Compound	Case	Theory	Remark	Saddle-point energy relative to the initial site, ZPE not included [eV]
near-surface Cl diffusion into the Si-terminated NbSi2(10-12) slab	chlorine at 1.0 atoms per nm², moving from its lowest energy minimum at depths up to 2.15 Å to its lowest at depths of 2.15 to 4.3 Å	BEEF-vdW on rescaled rev-vdW-DF2 geometries	not checked against measurements; a host atom moved far off its site; metastable, as a structure with a displaced host atom lies over 1 eV lower; the saddle leads to a state with a displaced host atom; not the effective barrier, as the route passes a lower minimum that would trap the atom	1.39
F diffusion from a deeper to a shallower site at Si/Ti-terminated TiSi(210)	axes b < c < a, the most weakly bound atom of an adsorbed layer of 10.3 F atoms/nm² (10 per cell), with the others left on the surface, from its most stable site up to 2.15 Å deep to that on the surface	r²SCAN+rVV10 on rescaled rev-vdW-DF2 geometries	not checked against measurements; metastable, as a structure with a displaced host atom lies over 1 eV lower; not the effective barrier, as the route passes a lower minimum that would trap the atom	0.10
outward migration of F at the Si-terminated (021) surface of C49-TiSi2	axes a < c < b, the most weakly bound atom of an adsorbed layer of 9.8 F atoms/nm² (8 per cell), with the others left on the surface, from its most stable site 2.37 to 4.73 Å deep to that up to 2.37 Å deep	r²SCAN+rVV10 on rescaled rev-vdW-DF2 geometries	not checked against measurements; the real surface would probably be partly covered by its own adatoms; a lower minimum on the inner side makes the barrier from there higher; the saddle leads to a state with a displaced host atom; not the effective barrier, as the route passes a lower minimum that would trap the atom	0.17
inward diffusion of C at the Co/Si-terminated CoSi(100) surface	1.3 C atoms/nm², from its most stable site up to 2.15 Å deep to that 2.15 to 4.3 Å deep	BEEF-vdW on rescaled rev-vdW-DF2 geometries	not checked against measurements; not the effective barrier, as the route passes a lower minimum that would trap the atom	1.66
near-surface S diffusion into the Sc-terminated ScSi(010) slab	axes c < a < b, 1.7 S atoms/nm², from its most stable site up to 2.15 Å deep to that 2.15 to 4.3 Å deep	rev-vdW-DF2	not checked against measurements; run without spin, though it may be magnetic; metastable, as a structure with a displaced host atom lies over 1 eV lower; a whole plane shifted sideways, so it may depend on the slab's size; a lower route may have been missed; the saddle leads to a state with a displaced host atom; not the effective barrier, as the route passes a lower minimum that would trap the atom	0.04
near-surface N diffusion into the Si-terminated PtSi(011) slab	cell axes b < a < c, 1.3 N per nm², starting at the favoured surface site and ending at the favoured site ≤ 2.37 Å deep	BEEF-vdW on rescaled rev-vdW-DF2 geometries	not checked against measurements; metastable, as a structure with a displaced host atom lies lower; the saddle leads to a state with a displaced host atom; not the effective barrier, as the route passes a lower minimum that would trap the atom	1.09
Si migration toward the Al-terminated (110) face of Al3Ti from below	silicon at 1.4 atoms/nm², resurfacing from the most favorable site at most 2.15 Å deep to the most favorable surface site	r²SCAN+rVV10 on rescaled rev-vdW-DF2 geometries	not checked against measurements; metastable, as a structure with a displaced host atom lies over 1 eV lower; the saddle leads to a state with a displaced host atom; not the effective barrier, as the route passes a lower minimum that would trap the atom	0.21
outward Cl diffusion at the Si-terminated h-MoSi2(10-11) surface	chlorine at 1.4 atoms/nm², resurfacing from the most favorable site at most 2.15 Å deep to the most favorable surface site	RPBE on rescaled rev-vdW-DF2 geometries	not checked against measurements; metastable, as a structure with a displaced host atom lies over 1 eV lower; a lower route may have been missed; the saddle leads to a state with a displaced host atom; not the effective barrier, as the route passes a lower minimum that would trap the atom	0.18
inward diffusion of O at the Al/Co-terminated CoAl(110) surface	the most weakly bound atom of an adsorbed layer of 4.4 O atoms/nm² (3 per cell), with the others left on the surface, from its most stable site up to 2.15 Å deep to that 2.15 to 4.3 Å deep	rev-vdW-DF2	not checked against measurements; not the effective barrier, as the route passes a lower minimum that would trap the atom	1.42
O diffusion from a deeper to a shallower site at Co/Si-terminated CoSi2(110)	least strongly bound atom of the O adlayer (9.9 nm⁻², 8 per cell), from its lowest-energy site within 2.15 Å below the surface to its lowest-energy adsorption site, other adatoms remaining on the surface	r²SCAN+rVV10 on rescaled rev-vdW-DF2 geometries	not checked against measurements; metastable, as a structure with a displaced host atom lies lower; a lower minimum on the inner side makes the barrier from there higher; the saddle leads to a state with a displaced host atom; not the effective barrier, as the route passes a lower minimum that would trap the atom	1.00
O migration toward the Al-terminated (100) face of RuAl from below	θ_O = 5.6 nm⁻² (4 atoms/cell), least-bound atom, IS: lowest minimum at depth 2.15–4.3 Å, FS: lowest subsurface minimum at depth ≤ 2.15 Å, rest of the adlayer still adsorbed	r²SCAN+rVV10 on rescaled rev-vdW-DF2 geometries	not checked against measurements; the saddle leads to a state with another adatom moved; not the effective barrier, as the route passes a lower minimum that would trap the atom	1.52
near-surface F diffusion into the Si-terminated ZrSi2(021) slab	axes c < a < b, the most weakly bound atom of an adsorbed layer of 4.9 F atoms/nm² (3 per cell), with the others left on the surface, from its most stable site up to 2.58 Å deep to that 2.58 to 5.16 Å deep	rev-vdW-DF2	not checked against measurements; metastable, as a structure with another adatom moved lies lower; the saddle leads to a state with another adatom moved; not the effective barrier, as the route passes a lower minimum that would trap the atom	0.48
F diffusing outward at the Ir(111) surface	the most weakly bound atom of an adsorbed layer of 5.2 F atoms/nm² (3 per cell), with the others left on the surface, from its most stable site 2.15 to 4.3 Å deep to that on the surface	rev-vdW-DF2	not checked against measurements; metastable, as a structure with a displaced host atom lies over 1 eV lower; the saddle leads to a state with a displaced host atom; the saddle leads to a state with another adatom moved; not the effective barrier, as the route passes a lower minimum that would trap the atom	0.01
inward migration of atomic oxygen at the (111) surface of palladium	oxygen at 1.7 atoms per nm², moving from its lowest energy minimum at depths up to 2.15 Å to its lowest at depths of 2.15 to 4.3 Å	RPBE on rescaled rev-vdW-DF2 geometries	not checked against measurements; not the effective barrier, as the route passes a lower minimum that would trap the atom	0.94
outward diffusion of O at the TiN(100) surface	θ_O = 5.6 nm⁻² (4 atoms/cell), least-bound atom, IS: lowest minimum at depth 2.15–4.3 Å, FS: lowest subsurface minimum at depth ≤ 2.15 Å, rest of the adlayer still adsorbed	r²SCAN+rVV10 on rescaled rev-vdW-DF2 geometries	not checked against measurements; metastable, as a structure with a displaced host atom lies over 1 eV lower; the saddle leads to a state with a displaced host atom; not the effective barrier, as the route passes a lower minimum that would trap the atom	1.59